Task: estimate the PBEsol on HSE06 geometries result for a copper–zinc defect pair (Cu_i–Zn_Si) in diamond cubic Si (charge 0, spin 1/2, about Cs symmetry, nucleus: Si with 3 Si at 2.34 to 2.36 Å, 1 Zn at 2.42 Å and 1 Cu at 2.64 Å, 3.93 Å from the atom with the most spin) (remark: rough, as it's sensitive to the k-mesh; the isotropic part lacks core polarization).
Answer: ²⁹Si Fermi contact term 5.43 MHz and ²⁹Si anisotropic hyperfine parameter b (with A∥ = a + 2b) -1.08 MHz